## C1 Ge1 Sn2 (R3m, No. 160)
RPBE results
density of states within about 0.2 eV of the Fermi level: 0.185 states/eV per atom
mean Fermi velocity: 4.446 10⁵ m/s